DFT results

CCSD(T)//ωB97X-D3(BJ) gives the reaction WBr3(g) + e⁻ → WBr2⁺(g) + Br⁻(g) + e⁻ (remark: not checked against measurements) a thermochemical threshold energy at 0 K of 8.31 eV.

LDA on r2SCAN+rVV10 geometries predicts that a substrate-free HfO<sub>2</sub> film 5 cation layers thick, cut parallel to the (101) plane of the tetragonal P42/nmc crystal (indexing cell 3.6 Å × 3.6 Å × 5.2 Å, H<sub>2</sub>O uptake of 2 per 45 Å² per side) (remark: not checked against measurements; it may have no barrier to the lower form; sensitive to the arrangement of H; only metastable) has a magnitude of the difference between its faces' vacuum levels of 0.01 eV.

RPBE gives the Os2Al3-type Ru2Al3(110) / 4 atomic planes of hcp Ru(0001) / Os2Al3-type Ru2Al3(110) junction (lowest layer named first, shared in-plane supercell holding 3:15:3 surface cells, peak strain 2.3%, angle between close-packed rows across the lower interface 25°, across the upper 25°) (remark: the same calculation in r2SCAN missed its lab check; an idealized interface) a work of adhesion (between the Ru and the upper Ru2Al3) of 3.33 J/m².

scalar-relativistic MP2 gives the silicon–cobalt neutral-atom pair in isolation (vs. E<sub>cm</sub>, classical scattering on the repulsive part of V(r), lowest state found) (remark: not checked against measurements; less sure, as one determinant describes the pair poorly; far from CCSD(T), as second order isn't enough) a momentum-transfer cross section (at 100 eV) of 2.79 Å², a momentum-transfer cross section (at 300 eV) of 1.73 Å², a momentum-transfer cross section (at 1000 eV) of 0.851 Å² and a momentum-transfer cross section (at 3000 eV) of 0.392 Å².